Calculated properties

1. delafossite LuAgO₂: HSE06 theoretical direct band gap 4.37 eV, ρ 8.26 g/cm3
2. Mn(IO3)F (space group Pnma): r2SCAN ΔHf -1.24 eV atom⁻¹
3. Ra₂CePaO₆ (space group #12): r2SCAN incompressibility 113 GPa
4. SrZn₂As₂ (space group #139): HSEsol theoretical band gap 0.55 eV
5. Cs₂Al₂S₃Br₂ (space group #2): PBE ΔHf -1.40 eV atom⁻¹
6. Na₂MnO₃ (space group #12), double counting: following, kelvin: 600: PBEsol+DMFT at 600 K, paramagnetic paramagnetic bandgap Eg calculated with DMFT 2.2 eV, largest PM-state long-lived site magnetic moment along one axis calculated with DMFT 3.0 μB, maximum root-mean-square z component of the instantaneous local moment in DMFT 3.19 μB
7. NeSrTa2O6 (space group P4/mmm): HSE06 theoretical direct band gap 4.20 eV, ρ 7.60 g/cm3, energy above the lowest-energy combination of other phases 53 meV/atom
8. Rb₂CuP (space group #63): PBE average volume per atom 30.3 Å3/atom
9. Cr₂Fe₃NiPt₂ (space group #6): r2SCAN net spin moment 0.30 μB/atom
10. Cs₅MnO₄ (space group #2): r2SCAN ΔHf -1.44 eV atom⁻¹
11. Na2LiAlF6 (space group P21/c): DD-RSH-CAM theoretical DD-RSH-CAM direct–fundamental gap difference Eg,dir − Eg 0.00 eV
12. Na2MgBeH6 (space group P-1): r2SCAN ΔHf -0.27 eV atom⁻¹
13. SrMn₂O₄ (space group #88): r²SCAN+U+rVV10 maximum magnetic moment on an individual atom 3.21 μB, magnetization 0.00 T, ferromagnetic stabilization energy relative to the lowest competing magnetic order -37.3 meV per magnetic atom
14. Rb2Li2PtSe3 (space group Immm): vdW-DF-cx net spin moment 0.00 μB/atom
15. MnPdF₆ (space group #149): r²SCAN+U theoretical band gap 2.22 eV
16. Ni₂MoO₄ (space group #65): r²SCAN+U net spin moment 0.00 μB/atom